compound; symmetry; case; functional; remark; result
tetragonal zirconium silicate; I41/amd; Al_Si–F_O center, global-minimum configuration found for each charge state; DD-r²SCAN; not checked against measurements; "E(+/0) - E_VBM 0.91 eV; pressure coefficient of the (+1/0) charge transition level with respect to the valence band edge -6 meV/GPa; rate of change with pressure of EC − ET for the (+1/0) level 33 meV/GPa"
monoclinic zirconia; -; La_Zr center, spin-polarized, total moment 1 μB at charge state 0 and 0 μB at charge state -1; HSE06 hybrid DFT; the same atoms are lower as another defect; "E(0/−) - E_VBM 0.77 eV; E_CBM - E(0/−) 4.52 eV"
wurtzite AlN; P63mc; Sc on Al's site next to a vacancy of Al, net spin 2 μB at charge +1 and 3 μB at charge 0, in a metastable form at charge 0; HISS; "the spin is unsure; may be a broken-symmetry spin state; the pair isn't bound at some charges; this method missed its lab check"; "E(+/0) - E_VBM 1.60 eV; E_CBM - E(+/0) 5.02 eV"
CaF2; Fm-3m; interstitial Cl; r²SCAN with HSE06 band edges; "a lower state may be missing; the guest may have taken a host atom's site; an unsure finite-size correction; the carriers may be the host's own; a charge may not be stable; the host's gap may be too narrow"; "E(3+/+) - E_VBM 0.99 eV; E_CBM - E(3+/+) 8.45 eV"
tetragonal zinc orthostannate; P4122; Ir_Sn center; HSE06 hybrid DFT; "spin-orbit coupling matters here, and is left out; less sure for a partly filled d or f shell; the host's gap may be too narrow"; "E(2+/+) - E_VBM 0.59 eV; E_CBM - E(2+/+) 2.72 eV; E(+/0) - E_VBM 1.54 eV; E_CBM - E(+/0) 1.78 eV; E(0/−) - E_VBM 2.85 eV; E_CBM - E(0/−) 0.46 eV"
ordered Hf0.5Zr0.5O2; Pc; Y_Hf–H_i center, ordered alloy, lowest-energy configuration for each charge state; HSE06 hybrid DFT; not checked against measurements; "E(0/2−) - E_VBM 4.03 eV; pressure coefficient of the (0/-2) charge transition level with respect to the valence band edge 4 meV/GPa; rate of change with pressure of EC − ET for the (0/-2) level 6 meV/GPa"
zinc-blende Si0.5Ge0.5; -; P_Si–v_Ge center, atomically ordered alloy, net magnetization 1 μB/cell (q = 0), 0 μB/cell (q = -1); HSE06 hybrid DFT; the same atoms are lower as another defect; "E(0/−) - E_VBM 0.39 eV; E_CBM - E(0/−) 0.70 eV"
zircon-type hafnium silicate; -; Si_Hf–H_i center, global-minimum configuration found for each charge state; HSE06 hybrid DFT; not checked against measurements; "E(+/−) - E_VBM 3.93 eV; pressure coefficient of the (+1/-1) charge transition level with respect to the valence band edge 45 meV/GPa; rate of change with pressure of EC − ET for the (+1/-1) level -20 meV/GPa"
wurtzite GaN; P63mc; Mg on Ga's site next to a vacancy of N, net spin 0 μB at charge +2 and 1 μB at charge +1; HSE06 hybrid DFT; one charge is never the lowest (negative U); "E(2+/+) - E_VBM 0.83 eV; E_CBM - E(2+/+) 2.38 eV"
rhombohedral bismuth selenide; R-3m; Ge_Se center, substitutional on Wyckoff letter c (multiplicity 6), bismuth coordination number 3, mean neighbour distance 2.85 Å; DD-RSH-CAM; "spin-orbit coupling matters here, and is left out; a less sure level; may be too deep; this method missed its lab check"; "E(4+/3+) - E_VBM 0.48 eV; E_CBM - E(4+/3+) 0.27 eV"
YAl3N4; Cm; Nb on Y's site, an ordered alloy; DD-RSH-CAM; less sure for a partly filled d or f shell; "E(2+/+) - E_VBM 3.02 eV; E_CBM - E(2+/+) 1.24 eV; E(+/0) - E_VBM 3.58 eV; E_CBM - E(+/0) 0.67 eV"
InGaZnO4; P2/m; N on O's site next to Si on Ga's site, with its cations ordered, on the O site with 2 Ga + 2 Zn neighbours at a mean 2.03 Å, net spin 1 μB at charge +3 and 0 μB at charge +2; DD-r²SCAN; the pair isn't bound at some charges; "E(3+/2+) - E_VBM 1.27 eV; E_CBM - E(3+/2+) 2.81 eV"
rhombohedral lanthanum aluminate; R-3c; Ti_Al center; r²SCAN with HSE06 band edges; "less sure for a partly filled d or f shell; r2SCAN misplaces the host's 4f levels; the host's gap may be too narrow; this method missed its lab check"; "E(+/0) - E_VBM 4.32 eV; E_CBM - E(+/0) 1.00 eV"
rhombohedral yttrium oxyfluoride; -; Re_Y center; DD-RSH-CAM; "spin-orbit coupling matters here, and is left out; less sure for a partly filled d or f shell; the host's gap may be too wide"; "E(3+/2+) - E_VBM 2.80 eV; E_CBM - E(3+/2+) 5.73 eV; E(0/−) - E_VBM 5.35 eV; E_CBM - E(0/−) 3.18 eV; E(−/2−) - E_VBM 6.93 eV; E_CBM - E(−/2−) 1.60 eV"
cubic diamond (carbon); -; Pd_C center, global-minimum configuration found for each charge state; HSE06 hybrid DFT; the spin is unsure; "E(+/0) - E_VBM 2.25 eV; pressure coefficient of the (+1/0) charge transition level with respect to the valence band edge 4 meV/GPa; rate of change with pressure of EC − ET for the (+1/0) level 1 meV/GPa"
4H-silicon carbide; -; Sc_Si–v_C center, hexagonal C site plus cubic (k) Si site, M(q = +1) = 0 μ_B, M(q = 0) = 1 μ_B; r2SCAN meta-GGA; this method missed its lab check; "E(+/0) - E_VBM 1.14 eV; E_CBM - E(+/0) 1.47 eV"
silicon; -; As_Si–Zn_Si center, spin-polarized, total moment 1 μB at charge state 0 and 0 μB at charge state -1; HISS; this method missed its lab check; "E(0/−) - E_VBM 0.47 eV; E_CBM - E(0/−) 0.95 eV"
B-niobium pentoxide; C2/c; Ar_i center; r²SCAN with HSE06 band edges; "a lower state may be missing; the carriers may be the host's own; the host's gap is unsure; the carriers probably lie mostly on the host's atoms; the guest may have taken a host atom's site"; "E(4+/3+) - E_VBM 0.58 eV; E_CBM - E(4+/3+) 3.48 eV; E(3+/2+) - E_VBM 1.64 eV; E_CBM - E(3+/2+) 2.42 eV; E(2+/0) - E_VBM 1.99 eV; E_CBM - E(2+/0) 2.07 eV"
cubic ordered Mg0.125Zn0.875Se; F-43m; Pd_Zn center, ordered-alloy cell, site 4b, Se coordination number 4, mean interatomic distance to these Se atoms 2.47 Å; HSE06 hybrid DFT; "less sure for a partly filled d or f shell; the host's gap may be too narrow"; "E(+/0) - E_VBM 0.39 eV; E_CBM - E(+/0) 2.11 eV; E(0/−) - E_VBM 1.31 eV; E_CBM - E(0/−) 1.19 eV"
bixbyite indium oxide; -; Ru_In center, on In bonded to 6 O at 2.18 Å on average, magnetization 2 μB per cell at charge +1 and 1 μB per cell at charge 0; HISS; this method missed its lab check; "E(+/0) - E_VBM 2.78 eV; E_CBM - E(+/0) 0.77 eV"
β-silicon nitride; -; C_Si center, spin-polarized, total moment 1 μB at charge state +1 and 0 μB at charge state 0; HSE06 hybrid DFT; -; "E(+/0) - E_VBM 0.45 eV; E_CBM - E(+/0) 5.32 eV"
gallium arsenide; -; Cu_Ga–Se_As center, global-minimum configuration found for each charge state; HSE06 hybrid DFT; -; "E(0/−) - E_VBM 0.24 eV; pressure coefficient of the (0/-1) charge transition level with respect to the valence band edge -2 meV/GPa; rate of change with pressure of EC − ET for the (0/-1) level 119 meV/GPa"
Mg_S defect in a free-standing 2H-WS2 monolayer; -; -; r²SCAN+rVV10+SOC; such values missed their lab check; "E(0/−) - E_VBM 1.54 eV; E_CBM - E(0/−) 0.17 eV; vacuum-referenced (0/-1) charge transition level -4.18 eV"
cubic ordered ZnSe0.25S0.75; P-43m; H_i center, ordered phase of the alloy; HSE06 hybrid DFT; "a lower state may be missing; the host's gap may be too narrow"; "E(+/−) - E_VBM 1.94 eV; E_CBM - E(+/−) 1.10 eV"